Calculated properties

r2SCAN run on Y4ZrRh5 [P4/mmm, No. 123] finished: unscreened plasma energy of free electrons = 4.10 eV, least unscreened plasma energy over polarisations = 3.72 eV, lowest plasmon = 11.26 eV, plasmonic quality −ε1/ε2 at 633 nm = 0.37, sunlight absorbed by an opaque piece = 42 %, daylight through a 10 nm film = 43 %
r2SCAN run on CaRuSn4 [I4/mcm] finished: absorption of a small sphere in water (400 to 700 nm) = 13 μm²/μm³, absorption of a small sphere in water (700 to 1350 nm) = 4.1 μm²/μm³
r2SCAN+rVV10 run on lead(II) hexanoate [P-1, No. 2] finished: bulk modulus = 14 GPa
r2SCAN+U run on Tl3Co2PaO6 [C2/m, No. 12] finished: hole mass (at 2° from the normal to the ab plane) = 1.2 m_e, hole mass (along b) = 1.2 m_e, hole mass (at 2° from a) = 1.5 m_e
r2SCAN+rVV10 run on C18H18ClN3O4 [P1, No. 1] finished: electron density of states mass = 7.6 m_e, effective density of conduction states at 300 K = 5.3e+20 per cm³, distance to the next conduction band = 0.81 eV, hole mass = 17 m_e, hole density of states mass = 12 m_e, effective density of valence states at 300 K = 1.1e+21 per cm³
r2SCAN run on CrB-type LaGa finished: nearest neighbours (Ga–Ga) = 2.63 Å, nearest neighbours (La–Ga) = 3.24 Å
r2SCAN run on LaNi2Si2N [I4/mmm, No. 139] finished: shear modulus = 67.3 GPa, Young's modulus = 177 GPa, Poisson ratio = 0.31, density = 6.28 g/cm³, hydrostatic bulk modulus = 154 GPa, universal anisotropy index = 0.25
r2SCAN run on CsSnBO3 [P2_13, No. 198] finished: electrons per atom (filled shells, B 2p) = 1.1, band centre from the valence band top (filled shells, B 2p) = -4.86 eV, electrons per atom (filled shells, O 2p) = 5.0, band centre from the valence band top (filled shells, O 2p) = -3.39 eV